| Compound | Symmetry | Case | Functional | Remark | Result |
|---|---|---|---|---|---|
| 3C-silicon carbide | #216 | Au replacing Si, 3C polytype, charge +2, spin 1/2, about C3v symmetry, nucleus: Au with 4 C at 2.09 to 2.10 Å, part of the defect, 2.1 Å from the atom with the most spin | PBEsol on HSE06 geometries | - | spin-up minus spin-down electron count in the atom's Voronoi cell 0.170 electrons |
| amorphous HfO2 with 6.7 F per nm² | - | N atom (bonded to H and 2 Si, and to Hf of the surface) of intact adsorbed SiMe3(NHSiMe3), coverage 0.84 per nm² | r2SCAN ΔSCF on r2SCAN+rVV10 geometries | its lab check passed, but had no case like this; one small patch, and a learned potential made the glass; the surface is metastable, as it has a lower form | N 1s core-level binding energy (CLBE, from the surface's pre-adsorption vacuum level, aligned to one measured peak) 404.03 eV |
| galena (PbS) | Fm-3m | Y on Pb's site | DD-RSH-CAM | a further charge may be stable; this method missed its lab check | highest thermodynamically stable charge state 1 e; lowest stable charge state q 0.00 e |
| alpha-quartz SiO2 | P3221 | C on O's site next to interstitial K, charge -1, atom: K with 8 O at 2.49 to 3.01 Å and 1 Si at 3.00 Å, part of the defect | PBEsol ΔSCF on r2SCAN geometries | such values missed their lab check, which had only other elements | K 2p BE shift referenced to the K_i defect with charge +1 -1.29 eV |
| the aqueous cleavage of the Si-N bond of Si(OH)3-NHSi(OH)3 (a cluster model of silicon nitride) by F⁻ with NH4⁺ | - | 3 further explicit waters, etchant at 1 mol/L, its parts already together, associative path | ωB97M-V/SMD//B3LYP-D4 | this method missed its lab check | Gibbs free energy of the product complex relative to the separated reactants at 25 °C -21.6 kJ mol⁻¹ |
| Ge-Ge bond breaking by HF in aqueous germanium etching (cluster model GeH2(GeH3)-GeH3) | - | direct mechanism with no adduct intermediate, 2 additional explicit waters, etchant concentration 1 mol/L | PBE0-D3(BJ)/SMD//B3LYP-D4 | this method missed its lab check; ωB97M-V's barriers for Ge and SiGe are far above those from measured etch rates | ΔG‡ at 25 °C (maximum rise in G from the reactants or any prior minimum) 171.3 kJ mol⁻¹; per-bond log10 TST rate (rate in s⁻¹) for 1 M etchant at T = 25 °C -17.2 |
| amorphous Y2O3 | - | reaction Y-O + HCl → Y-Cl + H-O of one molecule with one Y-O bond, at one 2.23 Å bond picked as typical, with the attacked Y bonded to 6 O, and the leaving O to 4 Y at angles of 104°, 110° and 115° to the bond | r2SCAN+rVV10 | a learned potential made the glass; the molecule falls apart with no barrier; the attacked bond doesn't fully break | calculated zone-centre energy gap of the cell at the product geometry 4.41 eV |
| third transition state in the aqueous cleavage of the In-O bond of In(OH)2(H2O)-OZn(OH)(H2O)2 (a cluster model of an oxide of In, Ga, Zn or Sn, such as IGZO or ITO) by F⁻ | - | 3 further explicit waters, etchant at 1 mol/L, a path on which the metal first binds the new group; at this point: In-O breaks | B3LYP-D4/C-PCM | - | internuclear distance of the scissile In–O bond to the leaving group 3.167 Å; imaginary frequency (absolute value) 74 cm-1 |